Calculated properties

Li₂SnS₃ in #15 | r2SCAN+rVV10 | density ρ 3.53 g/cm3 | energy relative to competing phases -23 meV per atom | cohesive energy of the solid 3.72 eV per atom; vs experiment: density = 3.507 g/cm³ (monoclinic, X-ray density)
La₂SeS₂ in #164 | DFT (r2SCAN) | density ρ 4.95 g/cm3 | energy relative to competing phases 18 meV per atom | cohesive energy of the solid 5.71 eV per atom
Bi2SnS4 in R-3m | rev-vdW-DF2 | density ρ 6.13 g/cm3 | energy relative to competing phases 23 meV per atom
Mg2Ga2Te5 in P-3m1 | rev-vdW-DF2 | density ρ 5.05 g/cm3 | energy relative to competing phases 23 meV per atom | Fermi-level density of states 0.01 per eV per atom
Pr₇Hg₃ in #186 | DFT (r2SCAN) | density ρ 8.00 g/cm3 | energy relative to competing phases 45 meV per atom | Fermi-level density of states 0.96 per eV per atom
HgPdP₂O₇ in #15 | r2SCAN+rVV10 | density ρ 5.46 g/cm3 | energy relative to competing phases 7 meV per atom | cohesive energy of the solid 4.64 eV per atom
inverse perovskite Ba₃GeO in #62 | DFT (r2SCAN) | density ρ 5.35 g/cm3 | energy relative to competing phases -29 meV per atom | cohesive energy of the solid 4.08 eV per atom
Ca₂Y₂Al₄O₁₁ in #8 | DFT (r2SCAN) | density ρ 4.36 g/cm3 | energy relative to competing phases 70 meV per atom | cohesive energy of the solid 6.47 eV per atom
NaMg₉Ag₂ in #141 | DFT (r2SCAN) | density ρ 2.73 g/cm3 | energy relative to competing phases 71 meV per atom | cohesive energy of the solid 1.87 eV per atom | Fermi-level density of states 0.43 per eV per atom
VS₃ in #11 | r2SCAN+rVV10 | density ρ 3.43 g/cm3 | energy relative to competing phases 23 meV per atom | cohesive energy of the solid 4.33 eV per atom
Tm3AsS2 in Immm | DFT (r2SCAN) | density ρ 8.51 g/cm3 | energy relative to competing phases -2 meV per atom | Fermi-level density of states 0.35 per eV per atom
SrO₃ in #41 | r2SCAN+rVV10 | density ρ 4.03 g/cm3 | energy relative to competing phases 70 meV per atom | cohesive energy of the solid 4.19 eV per atom
MgTa₂N₃ in #193 | DFT (r2SCAN) | density ρ 11.60 g/cm3 | energy relative to competing phases -64 meV per atom | cohesive energy of the solid 6.74 eV per atom | Fermi-level density of states 0.00 per eV per atom
Sn₄SbTe₃ in #166 | r2SCAN+rVV10 | density ρ 6.65 g/cm3 | energy relative to competing phases 19 meV per atom | cohesive energy of the solid 3.22 eV per atom | Fermi-level density of states 0.40 per eV per atom
Sr₆N₃I₂Br in #164 | DFT (r2SCAN) | density ρ 4.76 g/cm3 | energy relative to competing phases 2 meV per atom | cohesive energy of the solid 3.79 eV per atom
SrZrO₃ in #63 | r2SCAN+rVV10 | density ρ 5.46 g/cm3 | energy relative to competing phases 7 meV per atom | cohesive energy of the solid 6.94 eV per atom; vs experiment: SrZrO3 (orthorhombic-I perovskite, Pnma): density = 5.46 g/cm³ (298 K, theoretical density)
Fe₇PtN₂ in #225 | DFT (r2SCAN) | density ρ 9.14 g/cm3 | energy relative to competing phases 11 meV per atom | cohesive energy of the solid 4.94 eV per atom | Fermi-level density of states 0.38 per eV per atom
Ca₂N in #166 | vdW-DF-cx | density ρ 2.24 g/cm3 | energy relative to competing phases -77 meV per atom | Fermi-level density of states 0.30 per eV per atom
Ti₅NbC₅ in #12 | DFT (r2SCAN) | density ρ 5.25 g/cm3 | energy relative to competing phases 33 meV per atom | cohesive energy of the solid 7.07 eV per atom | Fermi-level density of states 0.34 per eV per atom
In₂SiTe₆ in #15 | r2SCAN+rVV10 | density ρ 5.04 g/cm3 | energy relative to competing phases 121 meV per atom | cohesive energy of the solid 2.96 eV per atom
LiSiB in #216 | r2SCAN+rVV10 | density ρ 2.46 g/cm3 | energy relative to competing phases 29 meV per atom | cohesive energy of the solid 4.43 eV per atom
Ti4ZnN2 in Cmcm | DFT (r2SCAN) | density ρ 5.51 g/cm3 | energy relative to competing phases 16 meV per atom | cohesive energy of the solid 5.53 eV per atom | Fermi-level density of states 0.34 per eV per atom
ScCu₆Si₂ in #164 | DFT (r2SCAN) | density ρ 6.76 g/cm3 | energy relative to competing phases 61 meV per atom | cohesive energy of the solid 4.32 eV per atom | Fermi-level density of states 0.42 per eV per atom
SrNb₂O₄ in #57 | r2SCAN+rVV10 | density ρ 6.02 g/cm3 | energy relative to competing phases -23 meV per atom | cohesive energy of the solid 6.78 eV per atom
SrPtZn in #62 | DFT (LDA) | density ρ 9.46 g/cm3 | energy relative to competing phases -19 meV per atom | Fermi-level density of states 0.32 per eV per atom
BaSCl in #71 | r2SCAN+rVV10 | density ρ 3.55 g/cm3 | energy relative to competing phases 36 meV per atom | cohesive energy of the solid 4.53 eV per atom
antifluorite Li₂Te | r2SCAN+rVV10 | density ρ 3.45 g/cm3 | energy relative to competing phases -243 meV per atom | cohesive energy of the solid 3.09 eV per atom; vs experiment: density = 3.39 g/cm³ (fluorite, X-ray), cohesive energy = 2.97 eV per atom (heats of formation)
Ba2GeAs2 in P21/c | DFT (r2SCAN) | density ρ 5.19 g/cm3 | energy relative to competing phases -16 meV per atom | cohesive energy of the solid 3.84 eV per atom
ErThCo in P21/m | DFT (r2SCAN) | density ρ 10.19 g/cm3 | Fermi-level density of states 0.61 per eV per atom
Mg₃NiO₄ in #221 | DFT (r2SCAN) | density ρ 4.42 g/cm3 | energy relative to competing phases -10 meV per atom | cohesive energy of the solid 5.18 eV per atom
Na8Sn in I4/mmm | DFT (r2SCAN) | density ρ 1.69 g/cm3 | energy relative to competing phases 47 meV per atom | cohesive energy of the solid 1.38 eV per atom | Fermi-level density of states 0.39 per eV per atom
La3Te2S in P-3m1 | r2SCAN+rVV10 | density ρ 6.34 g/cm3 | energy relative to competing phases 22 meV per atom | cohesive energy of the solid 5.49 eV per atom | Fermi-level density of states 0.66 per eV per atom